Calculated properties

Q: What does DFT (PBEsol) give for Ga₂Al₁₀As₇PSb₄ (space group Cm)?
A: The ΔH_mix relative to GaAl₅As₄Sb₂ (P3m1) and GaAl₅P₄Sb₂ (P3m1) is 3.897 meV per atom.